According to r²SCAN, WC-type molybdenum mononitride has a formation energy of -0.41 eV per atom. Measurements on MoN (phase not stated) find a formation enthalpy of -70 kJ/mol.

According to r²SCAN, TaRuO4 (Cmmm) has a formation energy of -2.14 eV per atom.

According to MACE-MPA-0 (machine-learned potential), orthorhombic Cd2O4SnZn (Imma, No. 74) has a formation energy of -1.11 eV per atom.

According to HSE06, rhombohedral MgS2Se2Zn3 (R-3m, No. 166) has a formation energy of -0.82 eV per atom.

According to SOGGA, orthorhombic Ba3CdO4 (Cmmm, No. 65) has a formation energy of -2.11 eV per atom.

At the r²SCAN level, ScNbP2 (R-3m) shows a formation energy of -1.25 eV per atom.

At the GGA-PBEsol level, hexagonal Hg3STe2 (P63mc, No. 186) shows a formation energy of -0.12 eV per atom.

According to optPBE-vdW, cubic Cr2Ni (Fd-3m, No. 227) has a formation energy of 0.25 eV per atom.

At the PET-OMAD-S (machine-learned potential) level, MgCdSSe (Pmm2) shows a formation energy of -0.95 eV per atom.

According to RPA@r2SCAN, SiTe (F-43m) has a formation energy of 0.72 eV per atom.

At the optB88-vdW level, tetragonal AgGa2NaTe4 (I-4, No. 82) shows a formation energy of -0.39 eV per atom.

According to r2SCAN+rVV10, Na2Li2SSe (P4mm) has a formation energy of -1.41 eV per atom.

According to SevenNet-l3i5 (machine-learned potential), trigonal Co3Fe2Si (P-3m1, No. 164) has a formation energy of -0.31 eV per atom.

According to HSE06, rhombohedral AsCsF6Rb2 (R3, No. 146) has a formation energy of -2.55 eV per atom.

At the optB88-vdW level, trigonal C2ScSe2Y3 (P3m1, No. 156) shows a formation energy of -1.32 eV per atom.

At the HSE06 level, tetragonal GaGe2Y (P4/mmm, No. 123) shows a formation energy of -0.46 eV per atom.

At the LDA level, rhombohedral Al3Mo2Ni (R-3m, No. 166) shows a formation energy of -0.36 eV per atom.

At the SevenNet-0 (machine-learned potential) level, orthorhombic AgCuTi4 (Cmmm, No. 65) shows a formation energy of -0.13 eV per atom.

At the MACE-MPA-0 (machine-learned potential) level, monoclinic GeO4Pt (P2/m, No. 10) (remark: doubtful) shows a formation energy of -1.14 eV per atom.

According to PET-OMat-S (machine-learned potential), tetragonal GaPd2Y3 (P4/mmm, No. 123) has a formation energy of -0.80 eV per atom.

According to rev-vdW-DF2, trigonal AsGaGeTe (P3m1, No. 156) has a formation energy of -0.13 eV per atom.

According to HSE06+D3(BJ), monoclinic Hf2S2Se3TeZr (Cm, No. 8) (remark: doubtful: it includes the strain energy of another functional's geometry) has a formation energy of -1.54 eV per atom.

According to HSE06, orthorhombic Hf2N3Nb (Immm, No. 71) has a formation energy of -1.55 eV per atom.

According to r²SCAN, trigonal CdS5Se3Zn7 (P3m1, No. 156) has a formation energy of -0.90 eV per atom.